Calculated properties

When K2 Mg1 S2 Se2 Zr1 (space group P2/m, no. 10) is calculated with SCAN (remark: doubtful: it includes the strain energy of another functional's geometry), the energy of mixing from K2MgZrS4 and K2MgZrSe4 in the P2/m structure is 4.676 meV/atom.